At the GGA-PBEsol level, LaThAl2 (space group Pmmn) shows a net magnetization of 0.0 Bohr magnetons per atom. At the r²SCAN level, Rb₂MnSb₄O₁₂ (space group C2/m, no. 12) shows a volume per atom of 17 Å3/atom.